Compound & Symmetry & Method & Result \\
\hline
monoclinic La3In4Ga2 & C2/m & r2SCAN & shortest In–Ga distance 2.64 Å; shortest La–Ga distance 3.24 Å; shortest La–In distance 3.33 Å \\
orthorhombic MnPa2S5 & Pbam & r2SCAN & shortest Mn–S distance 2.51 Å; shortest Pa–S distance 2.78 Å \\
triclinic MgSnP2O7 & P-1 & r2SCAN & shortest P–O distance 1.51 Å; shortest Mg–O distance 2.00 Å; shortest Sn–O distance 2.11 Å \\
Cs2GeSe3 & C2/m & r²SCAN+rVV10 & shortest Ge–Se distance 2.30 Å; shortest Cs–Se distance 3.51 Å \\
trigonal Ba3CaPt2O9 & P-3m1 & r2SCAN & shortest Pt–O distance 1.93 Å; shortest Ca–O distance 2.23 Å; shortest Ba–O distance 2.90 Å \\
tetragonal ordered Ta0.5Nb0.5Al & P4/mmm & r2SCAN & shortest Al–Al distance 2.82 Å; shortest Ta–Nb distance 2.82 Å \\
tetragonal Ti12CoZn3 & P4/mmm & r2SCAN & shortest Ti–Co distance 2.73 Å; shortest Ti–Ti distance 2.73 Å; shortest Ti–Zn distance 2.83 Å \\
YIrSi & Pnma & r2SCAN & shortest Ir–Si distance 2.46 Å; shortest Y–Si distance 2.93 Å \\
tetragonal Y4HfPd15 & P4/mmm & r2SCAN & shortest Hf–Pd distance 2.79 Å; shortest Pd–Pd distance 2.79 Å; shortest Y–Pd distance 2.88 Å \\
orthorhombic SrLaNi2Ge4 & Amm2 & r2SCAN & shortest Ni–Ge distance 2.35 Å; shortest La–Ge distance 3.19 Å; shortest Sr–Ge distance 3.22 Å \\
monoclinic Tl2UGeSe4 & P2/m & r²SCAN+rVV10 & shortest U–Se distance 2.79 Å; shortest Ge–Se distance 2.83 Å; shortest Tl–Se distance 3.26 Å \\
tetragonal BaCu2Al9 & I41/amd & r2SCAN & shortest Cu–Al distance 2.60 Å; shortest Ba–Al distance 3.42 Å \\
TiTaW2 & F-43m & r2SCAN & shortest Ta–W distance 2.77 Å; shortest Ti–Ta distance 2.77 Å; shortest W–W distance 2.77 Å \\
orthorhombic Ra2CdSb2 & Ibam & r²SCAN+rVV10 & shortest Cd–Sb distance 2.93 Å; shortest Ra–Cd distance 3.55 Å \\
orthorhombic Ba3TeO4Cl2 & Amm2 & r2SCAN & shortest Te–O distance 1.99 Å; shortest Ba–O distance 2.57 Å; shortest Ba–Cl distance 3.30 Å \\
LaCo9Ge4 & I4/mcm & r2SCAN & shortest Co–Co distance 2.33 Å; shortest Co–Ge distance 2.38 Å; shortest La–Ge distance 3.26 Å \\
orthorhombic CaAgZn & Imm2 & r2SCAN & shortest Ag–Zn distance 2.65 Å; shortest Ca–Zn distance 3.14 Å; shortest Ca–Ag distance 3.16 Å \\
scheelite-type sodium lanthanum tungstate & I-4 & r2SCAN & shortest W–O distance 1.79 Å; shortest La–O distance 2.49 Å; shortest Na–O distance 2.52 Å \\
monoclinic NaRaTaSe4 & P21/m & r²SCAN+rVV10 & shortest Ta–Se distance 2.36 Å; shortest Na–Se distance 3.05 Å; shortest Ra–Se distance 3.29 Å \\
monoclinic KUSiO5(OH) & P21 & r2SCAN & shortest H–O distance 0.97 Å; shortest Si–O distance 1.61 Å; shortest U–O distance 1.82 Å; shortest K–O distance 2.82 Å \\
orthorhombic CoAlGe & Pnma & r2SCAN & shortest Co–Ge distance 2.35 Å; shortest Co–Al distance 2.40 Å \\
Sr3Sc2O5Se & P4/mmm & r2SCAN & shortest Sc–O distance 1.97 Å; shortest Sr–O distance 2.53 Å; shortest Sr–Se distance 3.37 Å \\
rhombohedral Tl8HgS4 & R-3m & r²SCAN+rVV10 & shortest Tl–S distance 2.85 Å; shortest Tl–Hg distance 3.05 Å \\
Ce3Ir2Cu2Si4 & Immm & r2SCAN & shortest Cu–Si distance 2.35 Å; shortest Ir–Si distance 2.42 Å; shortest Ce–Cu distance 3.13 Å; shortest Ce–Si distance 3.13 Å \\
monoclinic NiRh2Ir8 & C2/m & r2SCAN & shortest Ir–Ir distance 2.66 Å; shortest Ni–Ir distance 2.68 Å; shortest Rh–Ir distance 2.68 Å \\
Sc6Rh5Sn & Immm & r2SCAN & shortest Sc–Rh distance 2.76 Å; shortest Sc–Sn distance 2.90 Å \\
Rb2KYF6 & P21/c & r2SCAN & shortest Y–F distance 2.17 Å; shortest K–F distance 2.59 Å; shortest Rb–F distance 2.80 Å \\
triclinic C10H9N3 & P-1 & r²SCAN+rVV10 & shortest C–H distance 1.08 Å; shortest C–N distance 1.16 Å; shortest C–C distance 1.37 Å \\
monoclinic Na2GdIO6 & P21/c & r2SCAN & shortest I–O distance 1.88 Å; shortest Gd–O distance 2.26 Å; shortest Na–O distance 2.38 Å \\
monoclinic LiFe3Cl9 & Cc & r²SCAN+U+rVV10 & shortest Fe–Cl distance 2.13 Å; shortest Li–Cl distance 2.29 Å \\
hexagonal Y3PdGa3Si2 & P-62m & r2SCAN & shortest Ga–Si distance 2.67 Å; shortest Pd–Ga distance 2.69 Å; shortest Y–Pd distance 2.86 Å \\
orthorhombic LiHgI3 & Cmc21 & r²SCAN+rVV10 & shortest Hg–I distance 2.72 Å; shortest Li–I distance 2.92 Å \\